Calculated properties

Q: What does PBE0-D3(BJ)/SMD//B3LYP-D4 give for the aqueous cleavage of the Si-C bond of SiF3-C≡CH (a cluster model of a low-k film, as made or after a plasma) by water (extra explicit H2O: 3, medium: pure water, mechanism: associative) (remark: this method missed its lab check; no saddle was found, so a constrained structure stands in for it; in ωB97M-V/SMD it lies below a neighboring minimum, so is no barrier from that side)?
A: The Gibbs energy of activation Δ‡G for TS1 measured from the isolated reactants (formation of the Si-O bond, 25 °C) is 18.7 kJ/mol.

Task: estimate the r2SCAN result for an O atom (bonded to 3 In and 1 Zn; 1.85 Å from the defect) at an O vacancy (charge +2; the missing O was bonded to 2 In and 2 Zn; nearest metals In at 2.1 Å, Zn at 2.4 Å, In at 2.5 Å, Zn at 2.7 Å and Zn at 2.9 Å) in amorphous indium gallium zinc oxide with an atomic ratio of In:Ga:Zn = 5:1:3 (remark: not checked against measurements; a learned potential made the glass; includes a lasting rearrangement of the glass; without the cell's charged background, about 0.2 eV higher per unit of positive charge; with the core hole its sign may differ).
Answer: initial-state chemical shift of the O 1s binding energy from its mean in the defect-free film 0.11 eV and O 1s binding energy shift in the initial-state approximation, relative to the same atom without the defect 0.23 eV

Task: estimate the HSE06 result for a pair made of calcium on the gallium site and an oxygen vacancy defect in β-Ga$_{2}$O$_{3}$ in C2/m, #12 (with the Ga site 6-coordinated by O (⟨d⟩ = 2.00 Å) and the O site 3-coordinated by Ga (⟨d⟩ = 1.87 Å), net spin moment 1 μ_B at q = 0, 0 μ_B at q = -1, q = 0 metastable) (remark: one charge is never the lowest (negative U); the host also self-traps holes; such values missed their lab check).
Answer: FWHM at 0 K of the luminescence from hole capture by a centre of charge -1 0.50 eV

Q: What does r2SCAN on r2SCAN+rVV10 geometries give for a C atom (bonded to 3 H and Zn, and to Hf of the surface) of intact adsorbed ZnMe2 on OH-terminated m-HfO$_{2}$($\bar{1}$11) (terminal OH: 2.3 nm⁻², bridging OH: 2.3 nm⁻²) (surface concentration Γ = 0.76 nm⁻²)?
A: The Bader charge on C in the ground state is -0.57 e, the net Bader charge of the core-ionized carbon atom, core-hole charge included is -1.27 e and the adsorbate Bader electron gain in the core-hole state (overstates charge transfer) is 0.21.

Q: What does r2SCAN-D4//ωB97X-D3(BJ) give for the gas-phase abstraction Ru(cymene)(chd) + OH → Ru(cyclo[CH2CHCHCHCHCH])(cymene) + H2O (chd: 1,3-cyclohexadiene, cymene: p-cymene) (remark: the same calculation in ωB97M-V missed its lab check on activation energies)?
A: The enthalpic barrier at 298 K from infinitely separated reactants along the doublet reaction path is -32.1 kJ/mol.

Task: estimate the r2SCAN on HSE06 geometries result for copper on a lattice site in diamond-cubic Ge (at the measured lattice, charge -2, spin 1/2, about Cs symmetry, nucleus: Cu with 4 Ge at 2.30 to 2.35 Å, part of the defect, 2.35 Å from the atom with the most spin) (remark: transition-metal guests' couplings missed their lab check; probably depends on the cell's size; sensitive to the k-mesh; much of the isotropic part may be the PAW potential's error; rough, as it's sensitive to the k-mesh; the orbital term is left out, and may be large).
Answer: copper-63 isotropic hyperfine parameter -31.5 MHz

Task: estimate the r2SCAN+rVV10//rev-vdW-DF2 result for the reaction Rh(cod)(Cp)* → Rh(cyclo[CH2CH2CHCHCH2CHCHCH])(Cp)* + H* on Rh(111) precovered with 7.6 O per nm² (1.57 nm² cell, cod: 1,5-cyclooctadiene) (remark: the same calculation in rev-vdW-DF2 missed its lab check on clean surfaces' barriers; the layer rearranges into a higher form than its reference, and a lower one may exist; the layer has a lower arrangement that the search missed; the search may have missed a lower arrangement of the layer; the slab's lower magnetic state isn't used).
Answer: E$_{TS}$ − E$_{IS}$, with the adsorbed reactant as initial state 0.93 eV

Task: estimate the harmonic transition-state theory on r2SCAN+rVV10//rev-vdW-DF2 result for Si$_{3}$H$_{8}$* + F* → SiH$_{3}$SiH$_{2}$SiH$_{2}$* + HF* on TaSi$_{2}$(10$\bar{1}$2) (Si termination, precovered with 15.7 F per nm²) (simulation cell of 1.53 nm² in the surface plane) (remark: the same calculation in rev-vdW-DF2 missed its lab check on clean surfaces' barriers; the surface itself rearranges; the layer rearranges into a lower form than its reference; the layer has a lower arrangement that the search missed; the barrier may be far too high, as the path may not begin at the reactant's lowest pose; the layer rearranges into a higher form than its reference, and a lower one may exist; the search may have missed a lower arrangement of the layer; may include a further rebuilding of the surface).
Answer: 300 °C reverse rate constant per site at unit coverages, log10(k/s⁻¹) -3.5

Q: What does r2SCAN+rVV10 give for the reaction O-Ta(NMe2)4* + H2O2 → O-Ta(NMe2)3(OOH)* + HNMe2 (co-reactant's ligand exchange; following O-H* + Ta(NMe2)5 → O-Ta(NMe2)4* + HNMe2; the grafted Ta is bonded to one O of the surface) on α-cristobalite SiO$_{2}$(101) slab with 4.9 single Si–OH groups per square nanometer of surface (periodic cell with a 1.63 nm² cross section)?
A: The vacuum-referenced highest occupied level of the reacted slab once any volatile product has desorbed is -5.28 eV, the lowest unoccupied energy level of the product slab with respect to vacuum, without any gaseous by-product is -1.84 eV and the reaction-induced change in the cell's outward surface dipole, with any gaseous byproduct removed, relative to the surface before the step is 0.15 e Å.

Task: estimate the r2SCAN result for Si at a Mo site of the coincidence interface joining the (110) face of tetragonal MoSi$_{2}$ to the (0001) face of β-Si$_{3}$N$_{4}$ (0.53 nm² per antisite atom, 3:1 surface unit cells, rotation angle 29.9°, misfit strains of 3.1% and 2.8% taken up by Si$_{3}$N$_{4}$) (remark: not checked against measurements; an idealized interface, with no sites tried inside the Si3N4; the two sides sheared, so it depends on the coverage; the fracture surfaces are metastable; includes a transfer of charge that parted faces wouldn't have).
Answer: free-surface segregation energy from a substitutional site in bulk MoSi2 (negative if bound) (antisite atom on the Si3N4 fracture surface) -4.54 eV

Task: estimate the binary-encounter-Bethe (BEB) theory on G0W0 levels//ωB97X-D3(BJ) result for gaseous Y(EtCp)3 (name: tris(ethylcyclopentadienyl)yttrium) (remark: not checked against measurements).
Answer: peak electron-impact total ionization cross section (TICS) 60.0 Å² and electron kinetic energy at the ionisation cross-section peak (E$_{peak}$) 70 eV

Q: What does DD-r2SCAN give for a pair made of tellurium on the arsenic site and an arsenic vacancy defect in zincblende GaAs (overall spin moment 1 μB when the defect charge is +1, 0 μB when it is 0) (remark: one charge is never the lowest (negative U); one vibration describes it poorly; from an extrapolated curve; such values missed their lab check)?
A: The mean number of phonons emitted (Huang–Rhys factor) on relaxing in charge state +1 from the charge 0 geometry is 50.

Task: estimate the r2SCAN result for interstitial N at the core of the basal 90° Shockley partial dislocation with C core atoms in SiC in P6$_{3}$mc, #186 (4H polytype, Burgers vector 1/3⟨1-100⟩, line along ⟨11-20⟩, glide plane (0001), core structure: glide set, with the double-period reconstruction, one defect per 12.3 Å of line) (remark: this method missed its lab check in Si).
Answer: defect–dislocation binding energy at E$_{F}$ = E$_{V}$ + 0.48 eV, positive for attraction 4.60 eV and defect–dislocation binding energy at E$_{F}$ = E$_{V}$ + 2.4 eV, positive for attraction 3.81 eV

Task: estimate the optB88-vdW//rev-vdW-DF2 result for the reaction Ru(CH2CHCHCH2)(CO)3* → Ru(CO)3* + CH2CHCHCH2* on Ru(0001) precovered with 1.9 CH2CHCHCH2 per nm² (1.59 nm² cell) (remark: the same calculation in rev-vdW-DF2 missed its lab check on clean surfaces' barriers).
Answer: transition-state energy relative to the gas-phase reactant -2.92 eV and ΔΔE_TS (covered − clean, each vs. gas phase) 0.81 eV

Q: What does r2SCAN give for cleavage along the (0001) plane of Zr in P6$_{3}$/mmc, #194 (cut across the 2.58 Å interlayer gap)?
A: The surface broken bond density D$_{b}$ is 32.9 per nm² and the P-wave modulus perpendicular to the plane is 168 GPa.

Q: What does G0W0@ωB97X-D3(BJ)//ωB97X-D3(BJ) give for gaseous MnO3 (name: manganese trioxide) (remark: not checked against measurements)?
A: The IE of occupied level 7, numbered from the top with degenerate levels merged is 15.1 eV, the IE of occupied level 8, numbered from the top with degenerate levels merged is 15.4 eV, the IE of occupied level 9, numbered from the top with degenerate levels merged is 15.8 eV, the IE of occupied level 10, numbered from the top with degenerate levels merged is 16.3 eV, the IE of occupied level 11, numbered from the top with degenerate levels merged is 16.6 eV and the IE of occupied level 12, numbered from the top with degenerate levels merged is 29.7 eV.

Q: What does optB88-vdW//rev-vdW-DF2 give for CH$_{3}$/Al$_{3}$Ta(110) (Al termination, CH$_{3}$O precoverage 8.6 nm⁻²) (simulation cell of 1.4 nm² in the surface plane) (remark: the same calculation in rev-vdW-DF2 missed its lab check on clean surfaces; the surface itself rearranges; the layer rearranges into a higher form than its reference, and a lower one may exist; the layer has a lower arrangement that the search missed)?
A: The energy of adsorption (negative = exothermic) is -1.95 eV and the change in adsorbate binding energy from the clean surface (positive = weakened, negative = strengthened) is 0.19 eV.

Q: What does r2SCAN+rVV10 give for polar orthorhombic (Pca21) ZrO2 with Mg on 3.12% of the cation sites and W on 3.12% of the cation sites (stress-free, one quasi-random Zr30MgWO64 cell, uniform polarization reversal with the polar and spacer layers swapping roles) (remark: not checked against measurements)?
A: The energy of the switched state referenced to the as-built state, dopants staying on the same sites is -1.5 meV per formula unit and the P$_{s}$ along c (ΔP/2) is 52.7 μC/cm2.

Task: estimate the HSE06 result for an N vacancy near the interface of SiO2 on Si3N4 (model 2) (at a depth of 6.3 Å in amorphous Si$_{3}$N$_{4}$ from interface 2, 3-fold coordinated by Si) (remark: one site in one model; a metastable level; the glass itself may hold the carrier; the defect moves or rebonds away from this site; not converged with the cell's size; this method missed its lab check; includes rebonding).
Answer: vertical defect level above the valence band edge of amorphous Si$_{3}$N$_{4}$, charge state -2 to -1 1.62 eV, Franck-Condon relaxation energy in charge state -1 after the vertical transition from -2 2.61 eV and mass-weighted atomic displacement on charge capture or emission, ΔQ (-1/-2) 8.6 amu^½ Å

Task: estimate the RPBE result for a threefold-coordinated Si atom with one dangling bond and three C neighbours, near the interface between SiO$_{2}$ and the polar (0001) and (000-1) faces of 4H-SiC (model no. 3) (0.6 Å into the 4H-SiC from interface 1, the Si face, (0001), of 4H-SiC against SiO2, total charge 0, reaction: Si• + HF → Si-F + H) (remark: one path at one site in one model; the released atom ends up bonded, not free; not checked against measurements).
Answer: relative energy of the initial state (zero: separated neutral dangling bond and HF gas molecule) 0.11 eV, apparent activation energy relative to the separated neutral dangling bond and gas-phase HF 1.22 eV and FS energy referenced to the separated reactants, neutral dangling bond and gas-phase HF -2.11 eV

Q: What does r2SCAN+rVV10//rev-vdW-DF2 give for Al(CH$_{3}$CH(CH$_{2}$)CH$_{3}$)Cl$_{2}$ on Al-terminated D0_23 ZrAl$_{3}$(110) (remark: the same calculation in rev-vdW-DF2 missed its lab check on binding energies)?
A: The harmonic ΔG$_{ads}$ at 200 °C, 10 Pa is -0.79 eV, the harmonic ΔG$_{ads}$ at 300 °C, 10 Pa is -0.51 eV and the harmonic ΔG$_{ads}$ at 400 °C, 10 Pa is -0.23 eV.

Task: estimate the r2SCAN on r2SCAN+rVV10 geometries result for a C atom (bonded to 2 H, C and S) of intact adsorbed HexSH on hydroxylated anatase TiO$_{2}$(001) slab with 4.7 terminally bound OH per nm² of surface (surface concentration Γ = 0.78 nm⁻²) (remark: the real surface's full reconstruction is left out).
Answer: Bader charge on C in the ground state -0.07 e, net Bader charge of the core-ionized carbon atom, core-hole charge included -1.08 e and adsorbate Bader electron gain in the core-hole state (overstates charge transfer) 0.13

Task: estimate the LC-ωPBE-D3(BJ)/SMD//B3LYP-D4 result for aqueous-phase Si–N bond scission by F⁻/NH$_{4}$⁺ in the SiN_x model cluster Si(OH)F$_{2}$-NHSiH$_{3}$ (microsolvated by 3 additional H2O, c(preassociated etchant) = 1 mol/L, associative path) (remark: this method missed its lab check; in ωB97M-V/SMD it lies below a neighboring minimum, so is no barrier from that side).
Answer: Gibbs free energy of TS3 (H transfer) relative to the separated reactants at 25 °C 11.9 kJ/mol

Q: What does r2SCAN+rVV10 on rescaled rev-vdW-DF2 geometries give for subsurface interstitial H under the W(100) surface (1.2 H atoms/nm², most stable site 2.15 to 4.3 Å deep)?
A: The E$_{abs}$ = E(host + H) − E(host) − ½ E(H$_{2}$, gas) is 0.80 eV.